Calculated properties

Formula, System, Functional, Remark, Result
"bare Si0.5Ge0.5(100), with buckled dimers (p(2×2))", "etch step (*Ge)2(*SiCl)GeCl → (*Ge)2GeCl2 + *Si (Cl moving from its neighbour; once the site has reacted with 1 Cl2), 1.22 nm² cell", r2SCAN+rVV10, one random arrangement of the alloy; other bonds change too; the product isn't quite the equation's, zero-point correction to the reaction energy -0.02 eV
bare c(4×4)β-reconstructed GaAs(001) surface, "reaction GeH4(g) → GeH3* + H* (dissociative adsorption) at the two atoms of one dimer (bare As and bare As), the dimer is the middle one of its block, 1.28 nm² cell", r2SCAN+rVV10, other bonds change too, change in the product's energy relative to the separated reactants on including ZPE 0.02 eV
bare GaP(110) surface, "etch step (*P)2(*PH)GaBr → the surface without it + GaBr(g) (GaBr leaving; once the site has reacted with 1 HBr), 1.25 nm² cell", r2SCAN+rVV10, -, ZPE correction to ΔEr to the separated products -0.07 eV
"fluorinated monoclinic ZrO2(001), with 7.5 bridging F per nm²", "etch step HF(g) → F (on 1 Zr) + H (on 1 O) (HF splitting its H-F bond, starting over Zr and O), 1.07 nm² cell", r2SCAN+rVV10, -, "zero-point term in the energy of reaction, referenced to the separated reactants 0.10 eV"
4H-SiC(000-1) slab whose top-layer C atoms are each capped with a single H, "etch step (*Si)CH3 + H(g) → *Si• + CH4(g) (H• breaking the last C-Si back bond, from the C side; once the site has reacted with 2 H2), 0.98 nm² cell", r2SCAN+rVV10, may include the relief of strain in an etched pit; on the hexagonally stacked one of this polytype's two terraces, zero-point energy correction to the reaction energy from separated reactants to separated products 0.15 eV
bare (110) surface of In0.5Ga0.5As, "etch step *InCl + HCl(g) → *InCl-Cl + H (on 1 As) (HCl splitting its H-Cl bond; once the site has reacted with 1 HCl), 1.46 nm² cell", r2SCAN+rVV10, other bonds change too; the alloy is an ordered stand-in; the product isn't quite the equation's, "zero-point term in the energy of reaction, referenced to the separated reactants 0.04 eV"
Si(100)-(2×1):F with one F on each dimer atom, "etch step (*Ge)2(*SiF)SiF + F(g) → (*Ge)(*SiF)SiF2 + *Ge• (F• breaking the Si-Ge back bond, from the Si side; Ge in place of two of the site's Si neighbours), 1.18 nm² cell", r2SCAN+rVV10, its electronic state is in doubt, "zero-point correction to ΔEr, infinitely separated reactants to product 0.06 eV"
bare (0001) face of hexagonal-phase La2O3, "etch step SOCl2(g) → Cl (on 2 La) + SOCl (on 1 La and 1 O), with the surface's La-O formed (SOCl2 breaking its S-Cl bond), 1.20 nm² cell", r2SCAN+rVV10, -, "zero-point term in the energy of reaction, referenced to the separated reactants 0.07 eV"